According to r²SCAN+SOC, a (100)-oriented Mo₄Ta₂TiW₂ surface (#12) (slab thickness = 12.8 Å) has a density of states within about 0.2 eV of the Fermi level of 0.708 states/eV per atom.

According to HSE06, Ag₂Pt₃ (#139) has a density of states within about 0.2 eV of the Fermi level of 0.765 states/eV per atom.

At the PBEsol level, a (110)-oriented CuMgNiY surface (#216) (slab thickness = 6.9 Å) shows a density of states within about 0.2 eV of the Fermi level of 0.686 states/eV per atom.

According to MS-B86bl, the (100) surface of Hf6C3N2O (C2/m) (6.8 Å film) has a density of states within about 0.2 eV of the Fermi level of 0.217 states/eV per atom.